rhombohedral Cl6Cu2Ge (space group R-3) by r2SCAN+D3(BJ) (remark: doubtful) → hole eff. mass (directional harmonic avg.) 3.911 m0
cubic Al3Pt (space group Pm-3m) by PBEsol → lowest q = 0 optical phonon frequency ν_opt (minus sign if imaginary) 103.1 cm⁻¹
inverse spinel magnesium indate (space group Imma) by HSE06 → calculated electronic band gap 2.98 eV
cubic CuMgNiSn (space group F-43m) by PET-OMat-S (machine-learned potential) → bulk modulus K 98 GPa